{"formula": "Cr2S2ICl", "sg": "Pmm2", "xc": "r2SCAN+SOC", "magnetocrystalline anisotropy (MCA) [meV per magnetic atom]": 0.11}